[r²SCAN+rVV10] [AlMe2(OiPr)]2 adsorbed on α-cristobalite SiO2(101) with 4.9 single silanols per nm², coverage 0.61 per nm², intact: surface preparation energy (distortion to the adsorption geometry) = 0.20 eV, E(adsorbate in adsorbed geometry) − E(relaxed free adsorbate) = 0.12 eV, interaction term of the adsorption energy, with adsorbate and surface in their deformed geometries = -1.26 eV, nonlocal vdW term of the adsorption energy = -0.57 eV